Within HSE06 hybrid DFT, interstitial C paired with vanadium incorporated on the Si sublattice in 4H-carborundum [P6₃mc, hexagonal] (4H polytype, charge +2, spin 1/2, on the quasi-cubic site of Si, about Cs symmetry, nucleus: Si with 4 C at 1.87 to 1.88 Å, 3.27 Å from the atom with the most spin, mean of 2 alike) (remark: the isotropic part lacks core polarization) is found to have a ²⁹Si A-tensor principal component of least magnitude of -18.4 MHz, an intermediate-magnitude principal value of the ²⁹Si hyperfine tensor of -18.5 MHz and a largest-magnitude principal value of the ²⁹Si hyperfine tensor of -24.0 MHz. Within HSE06 hybrid DFT, the (In(Si) + Au(Si)) complex in elemental silicon (charge +1, spin 1/2, about Cs symmetry, nucleus: Si with 4 Si at 2.35 to 2.36 Å, 3.76 Å from the atom with the most spin) (remark: the isotropic part lacks core polarization) is found to have a ²⁹Si A-tensor principal component of least magnitude of -6.33 MHz, an intermediate-magnitude principal value of the ²⁹Si hyperfine tensor of -6.57 MHz and a largest-magnitude principal value of the ²⁹Si hyperfine tensor of -16.3 MHz. Within HSE06 hybrid DFT, S on O's site next to interstitial O in α-quartz SiO2 [P3221] (charge -1, spin 1/2, about C1 symmetry, nucleus: Si with 4 O at 1.64 to 1.77 Å and 1 S at 2.09 Å, 2.09 Å from the atom with the most spin) (remark: this charge is never the stable one; the isotropic part lacks core polarization) is found to have a ²⁹Si A-tensor principal component of least magnitude of 12.2 MHz, an intermediate-magnitude principal value of the ²⁹Si hyperfine tensor of 14.7 MHz and a largest-magnitude principal value of the ²⁹Si hyperfine tensor of 15.4 MHz. Within HSE06 hybrid DFT, Ag on Si's site in β-Si3N4 [P63/m] (charge 0, spin 3/2, about Cs symmetry, nucleus: Si with 4 N at 1.71 to 1.74 Å, 4.13 Å from the atom with the most spin, mean of 2 alike) (remark: the isotropic part lacks core polarization) is found to have a ²⁹Si A-tensor principal component of least magnitude of 4.10 MHz, an intermediate-magnitude principal value of the ²⁹Si hyperfine tensor of 5.50 MHz and a largest-magnitude principal value of the ²⁹Si hyperfine tensor of 5.88 MHz.